Computed values

According to DFT (r2SCAN), diffusion of interstitial vanadium in ZrN [Fm-3m] (remark: not checked against measurements) has a migration barrier in all three dimensions of 0.74 eV and a transition-state solution energy of V, highest saddle, vs. elemental bulk V of 8.52 eV.
At the DFT (r2SCAN) level, Sn diffusing by the vacancy mechanism in IrSi [Pnma] (substitutional on the Si site, paired with a Si vacancy, b < a < c setting) (remark: not checked against measurements; an upper bound; activation energies built on it missed their lab check) shows a migration energy along [010] of 1.49 eV, an upper bound on the barrier to 3D long-range migration, Em of 2.85 eV and an E_saddle,max (solute hops) − E_min (solute–vacancy pair) of 1.02 eV.